Simulation summary

We ran r²SCAN on HSE06 geometries on a nearest-neighbor Vac_{Si}–Hᵢ pair in quartz (O₂Si) in P3₂21 (charge +1, spin 1, about C1 symmetry, nucleus: O with 1 O at 1.21 Å, part of the defect, 1.21 Å from the atom with the most spin) (remark: in a test radical the isotropic part was over 25% off the all-electron value) and found that its isotropic ¹⁷O hyperfine constant A_iso is -52.7 MHz and its anisotropic part b of the ¹⁷O hyperfine interaction (A∥ = a_iso + 2b) is 45.0 MHz.
We ran r²SCAN on HSE06 geometries on interstitial H in HfO2 in Pca21 (charge 0, spin 1/2, about C1 symmetry, nucleus: O with 4 Hf at 2.11 to 2.27 Å, 2.62 Å from the atom with the most spin) (remark: this charge is never the stable one; the electron may be partly the host's own; in a test radical the isotropic part was over 25% off the all-electron value) and found that its isotropic ¹⁷O hyperfine constant A_iso is -27.7 MHz and its anisotropic part b of the ¹⁷O hyperfine interaction (A∥ = a_iso + 2b) is -8.73 MHz.
When the point defect F_{O} in θ-Al₂O₃ in C2/m (charge 0, spin 1/2, on the O site with 3 Al at a mean 1.79 Å, about Cs symmetry, nucleus: O with 3 Al at 1.75 to 1.87 Å, 1.75 Å from the atom with the most spin, mean of 2 alike) is calculated with r²SCAN on HSE06 geometries (remark: this charge is never the stable one; in a test radical the isotropic part was over 25% off the all-electron value), the isotropic ¹⁷O hyperfine constant A_iso is -71.3 MHz and the anisotropic part b of the ¹⁷O hyperfine interaction (A∥ = a_iso + 2b) is -6.47 MHz.